Computed values

Task: estimate the HSE06 result for a neutral V(S) center in triclinic ZnIn2SSe3 in P1, #1 (35-atom cell).
Answer: calculated maximum gap around the Fermi energy 2.230 eV and calculated occupied-unoccupied gap 2.230 eV